DFT results

## short-circuited Ir/o-Hf0.5Zr0.5O2/Ir heterostructure (polar Pca2_1 phase, all layers (111)-oriented), 6 cation planes thick, ordered alloy, fcc Ir strained to fit the film, abrupt single-domain model, polarization counted from cubic fluorite, with 1 O removed for each outermost cation at its top interface, polarized toward the top interface
r²SCAN+rVV10 results
remark: not checked against measurements; includes any change in the interface's reconstruction
energy change from the stoichiometric interface (relative to O2 at 0 K, uncorrected): 3.81 eV per O removed